Calculated properties

| Compound | Case | Theory | Remark | Zinc-67 quadrupolar coupling C_Q [MHz] |
|---|---|---|---|---|
| low-density amorphous InGaZnO4 (5.24 g/cm³) | Zn atom (bonded to 4 O; 2.11 Å from the defect) at an O vacancy holding one H (charge +1; as H on metal; the missing O was bonded to 1 Ga and 2 Zn; nearest metals Ga at 1.9 Å, Zn at 2.1 Å, Zn at 2.2 Å, Zn at 3.0 Å and Ga at 3.0 Å) | LAK on r²SCAN geometries | such values missed their lab check; a learned potential made the glass; includes a lasting rearrangement of the glass | -20.9 |